Computed values

r2SCAN+rVV10//rev-vdW-DF2 predicts that CH3C(C)N* dissociation to CH3CC* + N* at the (0001) surface of cobalt (remark: the same calculation in rev-vdW-DF2 missed its lab check) has an activation barrier from the adsorbed reactant of 1.08 eV.
r2SCAN+rVV10//rev-vdW-DF2 gives Al(N(CH3)2)2Cl adsorbed on Al-terminated γ-TiAl(110) (remark: the same calculation in rev-vdW-DF2 missed its lab check on binding energies; the slab's lower magnetic state isn't used) a harmonic free energy of adsorption at 10 Pa (200 °C) of -1.45 eV, a harmonic free energy of adsorption at 10 Pa (300 °C) of -1.14 eV and a harmonic free energy of adsorption at 10 Pa (400 °C) of -0.82 eV.